First-principles data

r2SCAN with HSE06 band edges gives C incorporated on the Sc sublattice in cubic scandium sesquioxide (Wyckoff 24d, CN = 6 (O), d<sub>avg</sub> = 2.12 Å, optimal growth conditions for incorporation, μ_C = μ_C(element) + (0 eV), μ_Sc = μ_Sc(element) + (-6.58 eV)) (remark: not checked against measurements) a defect formation energy of the +1 charge state for E<sub>F</sub> at the valence band edge of -0.38 eV, a defect formation energy of the 0 charge state for E<sub>F</sub> at the valence band edge of 4.16 eV, a defect formation energy of the -1 charge state for E<sub>F</sub> at the valence band edge of 7.74 eV and a defect formation energy E^f for a mid-gap Fermi level of 2.47 eV. r2SCAN+rVV10 gives the reaction RuO4 → RuO3* + O* at a full inhibitor layer of pivalic acid (bound by tBuCOOH → C5H9O2* + ½ H2; 3.4 per nm²), less one molecule per cell, on Cu (111), bare (in-plane cell area 1.48 nm²) (remark: not checked against measurements; the inhibitors move aside, over an unknown barrier) a ΔE‡ relative to the separated reactants of -3.23 eV, an E<sub>TS</sub> − E<sub>IS</sub>, with the adsorbed state as initial state (IS) of 0.87 eV, a transition-state energy difference between the inhibited and uninhibited surfaces (inhibited − uninhibited, each at its best site) of -0.42 eV and a reaction energy to the adsorbed products, relative to the separated reactants of -3.44 eV. CCSD(T)//ωB97X-D3(BJ) predicts that I⁺ fragment ion production via e⁻ + TaOI<sub>2</sub> → TaOI + I⁺ + 2e⁻ in the gas phase (remark: not checked against measurements; includes a large, rough spin-orbit shift; a ground state's spin is unsure) has a thermodynamic threshold (T = 0 K) of 14.05 eV. rev-vdW-DF2//r2SCAN+rVV10 gives the reaction Si-H* + aniline → Si-NHPh* + H2 on H-terminated Si<sub>0.5</sub>Ge<sub>0.5</sub>(100)-(2×1) (one H per dimer atom) (in-plane cell area 1.22 nm²) (remark: not checked against measurements; one random arrangement of the alloy) a reaction energy to the adsorbed products, relative to the separated reactants of -0.50 eV, a reaction energy including product desorption, relative to the separated reactants of -0.44 eV and a by-product desorption energy of 0.06 eV. PBEsol gives S replacing Al at the coincidence heterointerface of Al<sub>3</sub>Sc(111) and the Ta-terminated (0001) face of WC-prototype TaN (solute coverage 1 atom per 0.87 nm², 1:4 coincidence cell, 0° rotation, TaN strained -1.6% and -1.6%) (remark: the same calculation in r2SCAN missed its lab check; an idealized interface, with no sites tried inside the TaN; the conductor would break within itself first) a ΔW<sub>sep</sub> per solute atom (Rice-Wang), solute on the Al<sub>3</sub>Sc fracture surface, negative for embrittlement of -1.31 eV. transition-state theory on r2SCAN+rVV10 gives the reaction La-O + H2O → La-OH + H-O of one molecule with one La-O bond in amorphous-phase La<sub>2</sub>Si<sub>2</sub>O<sub>7</sub> (for one 2.51 Å bond chosen as representative, with 7 O around the La under attack and 1 Si plus 2 La around the leaving O, at 97° and 136° to the bond) (remark: not checked against measurements; a learned potential made the glass; other bonds change too; no tunnelling or back reaction) a log₁₀(k<sub>0</sub>/s⁻¹) at 25 °C, with the zero-point term absorbed into the prefactor k<sub>0</sub> of 12.6, a log₁₀(k<sub>0</sub>/s⁻¹) at 400 °C, with the zero-point term absorbed into the prefactor k<sub>0</sub> of 13.2 and a log₁₀(k<sub>0</sub>/s⁻¹) at 900 °C, with the zero-point term absorbed into the prefactor k<sub>0</sub> of 13.5. PBEsol gives Y- and H-doped o-Hf<sub>0.5</sub>Zr<sub>0.5</sub>O<sub>2</sub> (Pca2₁), Y on 3.12% of cation sites and H on 1.56% of anion sites (stress-free, Zr<sub>16</sub>Hf<sub>15</sub>YO<sub>63</sub>H SQS supercell, one configuration) (remark: not checked against measurements) a mean optical dielectric constant of 5.32. rev-vdW-DF2 gives an ordered monolayer of the phosphonic acid C2H7O3P (R-PO(OH)2 → RPO3H* + ½ H2, R = ethyl) on bare W(110) (4.72 molecules per nm², 1 per cell) (remark: not checked against measurements) a monolayer formation energy per molecule from the uncoated substrate and the vapor (negative values favorable) of -2.94 eV, a reaction energy per unit area relative to the uncoated surface and gas-phase molecules (negative = favorable) of -13.9 eV/nm² and a φ (uncoated substrate) of 5.10 eV. LAK on r2SCAN geometries predicts that an In atom (bonded to 5 O; to 6 O without the defect; 3.82 Å from the defect) at interstitial H (charge -1; as a hydroxyl; nearest metals Ga at 2.5 Å, In at 2.7 Å, Zn at 3.0 Å, In at 3.4 Å and In at 3.5 Å) in InGaZnO<sub>4</sub> (amorphous, quench rate = 270 K/ps) (remark: such values missed their lab check, which had only other elements; a learned potential made the glass; it may ionize in a larger cell; metals trap two of the electrons, and in HSE06 such forms are almost never as stable as charge +1) has a C_Q (e²qQ/h) of ¹¹⁵In of 200 MHz. HSE06 on r2SCAN geometries gives an O atom (bonded to 3 Ga; 3.28 Å from the defect) at interstitial H (charge -1; as H on metal; nearest metals Ga at 1.6 Å, In at 2.5 Å, Ga at 3.0 Å, Ga at 3.2 Å and Ga at 3.5 Å) in non-crystalline In-Ga oxide of metal composition In:Ga = 1:5 (remark: such values missed their lab check; a learned potential made the glass; usually not the lowest form at this charge) a ¹⁷O NMR quadrupolar coupling parameter C_Q of 4.98 MHz. RPBE//r2SCAN+rVV10 predicts that the etch step *Ti + *F → TiF(g) (the Ti is an adatom, and takes F from the terrace) on Ti(0001) with 0.8 F per nm² on its terrace (1.19 nm² cell) (remark: not checked against measurements; a higher saddle may lie on the way; its electronic state is in doubt; r2SCAN+rVV10's magnetism here may be an artefact; the open-shell product is less sure) has a max_(i<j) (E<sub>j</sub> − E<sub>i</sub>) along the reaction path, including desorption of 3.91 eV. B3LYP-D4/C-PCM predicts that the first transition state in the aqueous cleavage of the Ti-N bond of Ti(OH)3-NHTi(OH)3 (a cluster model of the oxidised surface of a nitride of Ti) by F⁻ (3 further explicit waters, etchant at 1 mol/L, a path on which the metal first binds the new group; at this point: Ti-F forms) has a titanium–nitrogen separation along the bond to the leaving group of 2.157 Å, a modulus of the imaginary frequency ω<sub>i</sub> of 187 cm-1, a r(Ti–F, forming) of 2.390 Å and an angle between the forming bond and the leaving-group bond of 93 degrees.